* sphalerite ZnTe, (110)-oriented surface, slab: large: the study of adsorption in HSE06+D4 (starting from r2SCAN+rVV10's structures) energy of adsorption of CO from the D4-corrected HSE06 hybrid functional -0.35 eV
* silver bismuth rhenium oxide AgBi4ReO10 in P-1, (-111)-oriented surface, slab: large: the study of adsorption in HSE06+D4 (starting from r2SCAN's structures) energy of adsorption of CO from the D4-corrected HSE06 hybrid functional -0.65 eV
* rubidium sodium nickel arsenide RbNaNiAs2 in Cmcm, (110)-oriented surface, slab: large: the study of adsorption in HSE06+D4 (starting from r2SCAN's structures) energy of adsorption of CO from the D4-corrected HSE06 hybrid functional -0.33 eV
* K8Sc9Zr18O18N18 in P3m1, (0001)-oriented surface: the study of adsorption in HSE06+D4 (starting from r2SCAN's structures) energy of adsorption of CO from the D4-corrected HSE06 hybrid functional -0.34 eV
* praseodymium thorium sulfide Pr2ThS5 in Pnma, (001)-oriented surface: the study of adsorption in HSE06+D4 (starting from r2SCAN+rVV10's structures) energy of adsorption of CO from the D4-corrected HSE06 hybrid functional -0.50 eV
* tungsten oxide WO3 in Pnma, (100)-oriented surface: the study of adsorption in HSE06+D4 (starting from r2SCAN's structures) energy of adsorption of CO from the D4-corrected HSE06 hybrid functional -0.55 eV
* trirutile-type NiTa2O6, (110)-oriented surface, slab: large: the study of adsorption in HSE06+D4 (starting from r2SCAN's structures) energy of adsorption of CO from the D4-corrected HSE06 hybrid functional -0.80 eV
* calcium scandium sulfide CaSc2S4 in Pnma, (100)-oriented surface: the study of adsorption in HSE06+D4 (starting from r2SCAN's structures) energy of adsorption of CO from the D4-corrected HSE06 hybrid functional -0.59 eV